Q: What does DFT (PBEsol) give for monoclinic Be2Cd2SeS3 (space group Pm)?
A: The calculated band gap is 1.95 eV.

Task: estimate the hybrid DFT (HSE06) result for SnZnSeTe (space group Pm).
Answer: calculated band gap 0.47 eV